Computed values

HSE06+D3 run on Ge2HCl5 (P21/c) (remark: doubtful: the result may have an error that comes from the set-up or the analysis) finished: mean first-shell distance ⟨R⟩ for the Ge site = 1.823 Å